Simulation summary

With HISS, we obtain for InNbMg2 (space group P4/mmm) a density of states within about 0.4 eV of the Fermi level of 0.268 states/eV per atom.
Calculations on a Se-on-O substitution (SeO) in Bi2O2Te (space group I4/mmm) (1 out of 10) with GGA-PBEsol yield a substitution energy of 3.2 eV.